Calculated properties

PBE0 gives LaScB2O6 (R-3) (+1.5% uniaxial strain along [11-20]) a calculated bandgap energy of 7.38 eV.
Experiment gives SnO2 (P42/mnm) a band gap of 3.6 eV (n-type). HSE06@PBE predicts that SnO2 (P3221) has a calculated bandgap energy of 3.38 eV.
DFT (r2SCAN) gives Ag2 I3 (R-3c) (under 8 GPa) a calculated bandgap energy of 0.00 eV.
DFT (r2SCAN) gives Ba2 O6 Pb1 Ti1 (P4/mmm) (remark: doubtful: so small a gap may close between the k-points) a calculated bandgap energy of 0.09 eV.